DFT results

At the r2SCAN+rVV10 level, the reaction [C2H3O2]* + HfCl4 → Cl* + [C2H3O2]HfCl3* at a full inhibitor layer of acetic acid (bound by AcOH → C2H3O2* + ½ H2; 7.6 per nm²), less one molecule per cell, on bare Ru(0001) slab (1.57 nm² cell) (remark: not checked against measurements) shows a reaction energy (from the separated reactants to the adsorbed products) of -1.84 eV.